Within r2SCAN meta-GGA, La1 O5 Pu1 [C2/c] is found to have an abs(m<sub>spin</sub>) on Pu (SOC) of 0.94 μB.